Computed values

When orthorhombic BaNi2Al (space group #67) (non-spin-polarized) is calculated with r²SCAN, the V/N is 25.0 Å³/atom. When hexagonal Y4Sc5Zr2Rh9B16 (space group #191) is calculated with GGA-PBEsol, the shear modulus is 115 GPa and the Young's modulus (Y) is 287 GPa. We ran r²SCAN+rVV10 on orthorhombic CuFe2GeC2O4F12 (space group #53) and found that its mass density is 3.33 g/cm3, its ΔE vs. competing phases is 38 meV/atom and its cohesive energy (E_coh) is 4.69 eV/atom. When monoclinic CuInSn2SiN4 (space group #9) is calculated with r²SCAN+rVV10, the mass density is 6.15 g/cm3, the ΔE vs. competing phases is 158 meV/atom and the cohesive energy (E_coh) is 4.43 eV/atom.